Calculated properties

NH3 on α-cristobalite SiO2 (101) with 4.9 OCH3 per square nanometre, coverage 0.61 per nm², reacted: split into CH5N (with CH3 from the surface, unbound) and H (on O), 1 N-H bond opened
functional: ωB97M-V//r2SCAN+rVV10
remark: not checked against measurements; other products may be lower
reactive chemisorption energy, gas-phase reference (negative = exothermic): -0.80 eV